DFT results

compound & system & functional & r(Mo···O) of the scissile bond in the transition structure [Å] & imaginary frequency of the transition state (magnitude, rigid slab) [1/cm] & Q$_{ads}$^TS (Bader, net) [e] & ZPVE correction to the forward barrier height [eV] \\
\hline
reaction MoO2(acac)* → MoO(acac)* + O* on Mo(111) & acac: acetylacetonate & rev-vdW-DF2 & 2.81 & 157 & -2.78 & -0.06 \\